Simulation summary

- ordered Rb0.5Li0.5H (P4/mmm): r2SCAN volume 19.7 Å3/atom
- NbTi3Si2Ge2 (Pmmm), +0.75% uniaxial strain along [001]: PBE volume 15.8 Å3/atom
- Cu2CdSnO4 (P-31m): PBEsol volume 13.8 Å3/atom
- FeCoCdPb (P4mm): SevenNet-l3i5 (machine-learned potential) bulk modulus B 96 GPa